{"formula": "Mg in place of one Si atom 0.5 Å below the Si-terminated tetragonal MoSi2(112) surface", "xc": "RPBE on rescaled rev-vdW-DF2 geometries", "remark": "the same calculation in rev-vdW-DF2 missed its lab check on pure metals", "substitution energy (Mg taken from solid Mg, Si returned to solid Si) [eV]": 0.04, "segregation energy (from the like site 4.4 Å deep, negative if this site is favored) [eV]": -1.43}
{"formula": "single I_Si defect 1.4 Å beneath the Si-terminated NiSi₂(111) surface", "xc": "rev-vdW-DF2", "remark": "this method missed its lab check on pure metals; metastable, as the impurity lies over 1 eV lower away from the site", "substitution energy (I taken from gaseous HI minus ½ H2, Si returned to solid Si) [eV]": 3.69, "segregation energy (from the like site 4.6 Å deep, negative if this site is favored) [eV]": -0.06}
{"formula": "P in place of one Si atom 2.6 Å below the Si-terminated MnP-type RhSi(011) surface", "case": "axes b < a < c", "xc": "RPBE on rescaled rev-vdW-DF2 geometries", "remark": "the same calculation in rev-vdW-DF2 missed its lab check on pure metals", "substitution energy (P taken from gaseous PH3 minus 3/2 H2, Si returned to solid Si) [eV]": 0.47, "segregation energy (from the like site 4.2 Å deep, negative if this site is favored) [eV]": 0.14}
{"formula": "Ti in place of one Si atom 3.8 Å below the Co/Si-terminated CoSi2(110) surface", "xc": "BEEF-vdW on rescaled rev-vdW-DF2 geometries", "remark": "the same calculation in rev-vdW-DF2 missed its lab check on pure metals", "substitution energy (Ti taken from solid Ti, Si returned to solid Si) [eV]": -0.25}
{"formula": "Br_Si defect 5.0 Å beneath the Ni/Si-terminated (010) surface of NiSi", "case": "axes b < a < c", "xc": "BEEF-vdW on rescaled rev-vdW-DF2 geometries", "remark": "the same calculation in rev-vdW-DF2 missed its lab check on pure metals", "substitution energy (Br taken from gaseous HBr minus ½ H2, Si returned to solid Si) [eV]": 3.40}
{"formula": "substitutional Ag impurity at a lattice site 1.8 Å beneath the (100) surface of Ir", "xc": "BEEF-vdW on rescaled rev-vdW-DF2 geometries", "remark": "the same calculation in rev-vdW-DF2 missed its lab check on pure metals; the real surface reconstructs, unlike this one", "substitution energy (Ag taken from solid Ag, Ir returned to solid Ir) [eV]": 1.77, "segregation energy (from the like site 3.8 Å deep, negative if this site is favored) [eV]": 0.29}
{"formula": "single Ni-for-Si substitution in the terminating Si plane of TaSi₂(101̄2)", "case": "Ni relaxes off the site", "xc": "RPBE on rescaled rev-vdW-DF2 geometries", "remark": "the same calculation in rev-vdW-DF2 missed its lab check on pure metals", "substitution energy (Ni taken from ferromagnetic solid Ni, Si returned to solid Si) [eV]": 1.18, "segregation energy (from the like site 4.2 Å deep, negative if this site is favored) [eV]": 0.22}
{"formula": "single Br-for-W substitution 5.1 Å under the terminating Si plane of tetragonal WSi₂(112)", "xc": "RPBE on rescaled rev-vdW-DF2 geometries", "remark": "the same calculation in rev-vdW-DF2 missed its lab check on pure metals; metastable, as a structure with a displaced host atom lies lower", "substitution energy (Br taken from gaseous HBr minus ½ H2, W returned to solid W) [eV]": 7.34}
{"formula": "substitutional C impurity at a lattice site 4.5 Å beneath the (111) surface of Pd", "case": "C relaxes off the site", "xc": "RPBE on rescaled rev-vdW-DF2 geometries", "remark": "the same calculation in rev-vdW-DF2 missed its lab check on pure metals", "substitution energy (C taken from gaseous CH4 minus 2 H2, Pd returned to solid Pd) [eV]": 2.73}
{"formula": "substitutional Mo impurity at a lattice site 4.1 Å beneath the (111) surface of Cu", "xc": "RPBE on rescaled rev-vdW-DF2 geometries", "remark": "the same calculation in rev-vdW-DF2 missed its lab check on pure metals", "substitution energy (Mo taken from solid Mo, Cu returned to solid Cu) [eV]": 1.80}
{"formula": "single Co-for-Ru substitution in the uppermost atomic plane of Ru(0001)", "xc": "BEEF-vdW on rescaled rev-vdW-DF2 geometries", "remark": "the same calculation in rev-vdW-DF2 missed its lab check on pure metals", "substitution energy (Co taken from ferromagnetic solid Co, Ru returned to solid Ru) [eV]": 0.16}
{"formula": "As in place of one Rh atom in the top plane of the Rh(111) surface", "xc": "r2SCAN+rVV10 on rescaled rev-vdW-DF2 geometries", "remark": "the same calculation in rev-vdW-DF2 missed its lab check on pure metals; the slab may have a lower magnetic state", "substitution energy (As taken from gaseous AsH3 minus 3/2 H2, Rh returned to solid Rh) [eV]": -2.20, "segregation energy (from the like site 4.3 Å deep, negative if this site is favored) [eV]": -1.54}
{"formula": "one chlorine atom incorporated at the ruthenium lattice site 4.2 Å below the ruthenium/silicon-terminated (110) surface of RuSi with the CsCl-type structure", "xc": "rev-vdW-DF2", "remark": "this method missed its lab check on pure metals", "substitution energy (Cl taken from gaseous HCl minus ½ H2, Ru returned to solid Ru) [eV]": 5.94}
{"formula": "Si-terminated ZrSi₂(021) with one Zr atom 4.3 Å below the surface replaced by Br", "case": "axes c < a < b, Br relaxes off the site", "xc": "r2SCAN+rVV10 on rescaled rev-vdW-DF2 geometries", "remark": "the same calculation in rev-vdW-DF2 missed its lab check on pure metals; metastable, as a structure with a displaced host atom lies lower", "substitution energy (Br taken from gaseous HBr minus ½ H2, Zr returned to solid Zr) [eV]": 6.64}
{"formula": "Al-terminated Al₃Ti(110) with one Ti atom 1.3 Å below the surface replaced by S", "case": "S relaxes off the site", "xc": "r2SCAN+rVV10 on rescaled rev-vdW-DF2 geometries", "remark": "the same calculation in rev-vdW-DF2 missed its lab check on pure metals; metastable, as the impurity lies lower away from the site", "substitution energy (S taken from gaseous H2S minus H2, Ti returned to solid Ti) [eV]": 1.37, "segregation energy (from the like site 4.0 Å deep, negative if this site is favored) [eV]": -0.47}
{"formula": "Mg in place of one Co atom in the top plane of the ferromagnetic Co(0001) surface", "case": "Mg relaxes off the site", "xc": "RPBE on rescaled rev-vdW-DF2 geometries", "remark": "the same calculation in rev-vdW-DF2 missed its lab check on pure metals", "substitution energy (Mg taken from solid Mg, Co returned to ferromagnetic solid Co) [eV]": -0.31, "segregation energy (from the like site 4.0 Å deep, negative if this site is favored) [eV]": -1.05}
{"formula": "W substituting for Ti in amorphous Ti₄₂Si₈N₅₀", "case": "mean over sites", "xc": "PBEsol on r2SCAN geometries", "remark": "not checked against measurements; a learned potential made the glass", "substitution energy (against bulk W and bulk Ti) [eV]": 2.54}
{"formula": "substitutional Pt impurity at a lattice site 4.7 Å beneath the (111) surface of Al", "xc": "BEEF-vdW on rescaled rev-vdW-DF2 geometries", "remark": "the same calculation in rev-vdW-DF2 missed its lab check on pure metals; run without spin, though it may be magnetic", "substitution energy (Pt taken from solid Pt, Al returned to solid Al) [eV]": -1.77}
{"formula": "single Zn_Mo defect on a site 4.0 Å under the stepped (321) surface of Mo", "xc": "r2SCAN+rVV10 on rescaled rev-vdW-DF2 geometries", "remark": "the same calculation in rev-vdW-DF2 missed its lab check on pure metals", "substitution energy (Zn taken from solid Zn, Mo returned to solid Mo) [eV]": 0.54}
{"formula": "Al-terminated RuAl(100) with one Ru atom 1.3 Å below the surface replaced by Ta", "xc": "BEEF-vdW on rescaled rev-vdW-DF2 geometries", "remark": "the same calculation in rev-vdW-DF2 missed its lab check on pure metals", "substitution energy (Ta taken from solid Ta, Ru returned to solid Ru) [eV]": 1.58, "segregation energy (from the like site 4.3 Å deep, negative if this site is favored) [eV]": 1.08}
{"formula": "Pt in place of one Al atom in the top plane of the Al/Ni-terminated NiAl(110) surface", "xc": "r2SCAN+rVV10 on rescaled rev-vdW-DF2 geometries", "remark": "the same calculation in rev-vdW-DF2 missed its lab check on pure metals", "substitution energy (Pt taken from solid Pt, Al returned to solid Al) [eV]": 0.92, "segregation energy (from the like site 4.2 Å deep, negative if this site is favored) [eV]": 0.15}
{"formula": "Pt in place of one Si atom in the top plane of the Si-terminated PtSi(011) surface", "case": "axes b < a < c", "xc": "BEEF-vdW on rescaled rev-vdW-DF2 geometries", "remark": "the same calculation in rev-vdW-DF2 missed its lab check on pure metals", "substitution energy (Pt taken from solid Pt, Si returned to solid Si) [eV]": 0.97, "segregation energy (from the like site 5.1 Å deep, negative if this site is favored) [eV]": -0.04}
{"formula": "Hf replacing one Si atom at a depth of 3.5 Å in Ni-terminated δ-Ni₂Si(100)", "case": "axes b < a < c", "xc": "rev-vdW-DF2", "remark": "this method missed its lab check on pure metals; the clean slab may be magnetic; metastable, as a structure with a displaced host atom lies lower", "substitution energy (Hf taken from solid Hf, Si returned to solid Si) [eV]": 0.94}
{"formula": "In-substituted Al₃Sc(111) (one Al replaced in the terminating Al/Sc plane)", "xc": "BEEF-vdW on rescaled rev-vdW-DF2 geometries", "remark": "the same calculation in rev-vdW-DF2 missed its lab check on pure metals", "substitution energy (In taken from gaseous InH3 minus 3/2 H2, Al returned to solid Al) [eV]": -2.17, "segregation energy (from the like site 4.9 Å deep, negative if this site is favored) [eV]": -0.74}
{"formula": "Ru substituting for Zr in amorphous Ni₅₀Zr₅₀", "case": "mean over sites", "xc": "PBEsol on r2SCAN geometries", "remark": "not checked against measurements; a learned potential made the glass; only 2 sites gave a value", "substitution energy (against bulk Ru and bulk Zr) [eV]": 0.13}
{"formula": "single B-for-Si substitution 0.5 Å deep in the Si/Ti-terminated C54-TiSi₂(131) slab", "case": "axes a < b < c", "xc": "BEEF-vdW on rescaled rev-vdW-DF2 geometries", "remark": "the same calculation in rev-vdW-DF2 missed its lab check on pure metals; a host atom moved far off its site", "substitution energy (B taken from gaseous BH3 minus 3/2 H2, Si returned to solid Si) [eV]": -0.17, "segregation energy (from the like site 4.6 Å deep, negative if this site is favored) [eV]": -0.95}
{"formula": "single W-for-Nb substitution in the uppermost atomic plane of Nb(110)", "xc": "rev-vdW-DF2", "remark": "this method missed its lab check on pure metals", "substitution energy (W taken from solid W, Nb returned to solid Nb) [eV]": 0.43, "segregation energy (from the like site 4.6 Å deep, negative if this site is favored) [eV]": 0.55}
{"formula": "Mo substituting for Ta in amorphous Ir₄₅Ta₅₅", "case": "mean over sites", "xc": "DFT-r2SCAN", "remark": "not checked against measurements; a learned potential made the glass; only 2 sites gave a value", "substitution energy (against bulk Mo and bulk Ta) [eV]": 0.21}
{"formula": "Ag substituting for W in amorphous WN", "case": "mean over sites", "xc": "RPBE on r2SCAN geometries", "remark": "not checked against measurements; a learned potential made the glass", "substitution energy (against bulk Ag and bulk W) [eV]": 2.05}
{"formula": "Cl substituting for one Si atom at a depth of 2.6 Å in Si/Ti-terminated Ti₅Si₃(0001)", "xc": "rev-vdW-DF2", "remark": "this method missed its lab check on pure metals", "substitution energy (Cl taken from gaseous HCl minus ½ H2, Si returned to solid Si) [eV]": 1.94, "segregation energy (from the like site 5.1 Å deep, negative if this site is favored) [eV]": -0.05}
{"formula": "W in place of one Cu atom 3.5 Å below the Al-terminated θ-CuAl2(001) surface", "xc": "BEEF-vdW on rescaled rev-vdW-DF2 geometries", "remark": "the same calculation in rev-vdW-DF2 missed its lab check on pure metals", "substitution energy (W taken from solid W, Cu returned to solid Cu) [eV]": 1.79}
{"formula": "Ag in place of one Si atom in the top plane of the Si-terminated NbSi2(10-12) surface", "xc": "r2SCAN+rVV10 on rescaled rev-vdW-DF2 geometries", "remark": "the same calculation in rev-vdW-DF2 missed its lab check on pure metals", "substitution energy (Ag taken from solid Ag, Si returned to solid Si) [eV]": 1.67, "segregation energy (from the like site 4.1 Å deep, negative if this site is favored) [eV]": -0.94}